With r2SCAN + T-matrix, we obtain for Hf substituting for C in 4H-silicon carbide (4H, neutral Hf_C(h), relaxed off-center, Hf_i–V_C-like) (remark: not checked against measurements) a phonon-scattering resonance frequency f_res of 2.9 THz.